{"compound": "bare W(100)", "system": "one impact of a neutral 15 eV He atom, incident along the normal, on a line that passes 1.86 Å from W at the top and 1.91 Å from W at the top, slab at 0 K, depths below the host's highest atom, negative above it", "method": "r2SCAN molecular dynamics", "remark": "one trajectory, not a mean", "nearest-neighbor distance dNN of the projectile at 0.5 fs [angstrom]": 3.51, "nearest-neighbor distance dNN of the projectile at 2.9 fs [angstrom]": 2.98, "nearest-neighbor distance dNN of the projectile at 5.4 fs [angstrom]": 2.51, "nearest-neighbor distance dNN of the projectile at 7.8 fs [angstrom]": 2.13, "nearest-neighbor distance dNN of the projectile at 10.4 fs [angstrom]": 1.90, "nearest-neighbor distance dNN of the projectile at 13.2 fs [angstrom]": 1.57}
{"compound": "WSe2 (monolayer)", "system": "one impact of a neutral 25 eV Ar atom, polar angle 0°, impact parameter 1.12 Å relative to the outermost Se and 1.16 Å relative to W 1.7 Å below the top, 0 K, depth referenced to the highest host atom (negative above)", "method": "r2SCAN molecular dynamics", "remark": "one trajectory, not a mean", "nearest-neighbor distance dNN of the projectile at 59.8 fs [angstrom]": 2.49, "nearest-neighbor distance dNN of the projectile at 75 fs [angstrom]": 2.64, "nearest-neighbor distance dNN of the projectile at 88.1 fs [angstrom]": 2.96, "nearest-neighbor distance dNN of the projectile at 112.3 fs [angstrom]": 3.61, "nearest-neighbor distance dNN of the projectile at 124.1 fs [angstrom]": 4.11}